Within r2SCAN+rVV10, Li₃(TeO₃)(OH) (P2₁/m) is found to have an elastic tensor component C44 of 24.3 GPa, an elastic tensor component C55 of 14.7 GPa, an elastic tensor component C66 of 26.2 GPa, an elastic tensor component C15 of -2.7 GPa, an elastic tensor component C25 of 1.1 GPa and an elastic tensor component C35 of -1.4 GPa.
Within r2SCAN+rVV10, alumohydrocalcite (CaAl₂(CO₃)₂(OH)₄·4H₂O) is found to have an elastic tensor component C11 of 172 GPa, an elastic tensor component C12 of 19.7 GPa, an elastic tensor component C13 of 39.9 GPa, an elastic tensor component C22 of 57.3 GPa, an elastic tensor component C23 of 44.6 GPa and an elastic tensor component C33 of 134 GPa.